Computed values

Within r2SCAN+rVV10, a rearranged form of α-cristobalite SiO2(101) with NH2, after adsorbing 4.9 HF per nm² (1.63 nm² cell) (remark: from a provisional projection; the surface is metastable, as it has a lower form) is found to have a ⟨ICOHP⟩ of H–N bonds, added H bound to 1 N of -8.71 eV and an average H–N ICOBI of added H atoms coordinated to 1 N of 0.83.